Computed values

| compound | symmetry | method | result |
|---|---|---|---|
| NaCdPuCl6 | P-31c | r²SCAN+rVV10 | net magnetization 0.24 T |
| MgHf3Mn2 | P4/mmm, no. 123 | DFT (r2SCAN) | Drude plasma frequency 2.14 eV; vF,rms 3.55 ×10⁵ m/s; resistivity–mean free path product (ρλ) 42.2 ×10⁻¹⁶ Ω m²; minimum plasma frequency 1.97 eV; largest principal value of ωp 2.22 eV; ρ × λ (best axis) 40.7 ×10⁻¹⁶ Ω m² |
| La4PtAu | P21/m, no. 11 | DFT (r2SCAN) | Drude plasma frequency 2.36 eV; vF,rms 2.65 ×10⁵ m/s; resistivity–mean free path product (ρλ) 25.6 ×10⁻¹⁶ Ω m²; minimum plasma frequency 2.04 eV; largest principal value of ωp 2.65 eV; ρ × λ (best axis) 19.5 ×10⁻¹⁶ Ω m² |
| SbAsP2 | R3m, no. 160 | r²SCAN+rVV10 | Drude plasma frequency 2.34 eV; vF,rms 5.77 ×10⁵ m/s; resistivity–mean free path product (ρλ) 55.0 ×10⁻¹⁶ Ω m²; minimum plasma frequency 1.92 eV; largest principal value of ωp 2.53 eV; ρ × λ (best axis) 49.6 ×10⁻¹⁶ Ω m² |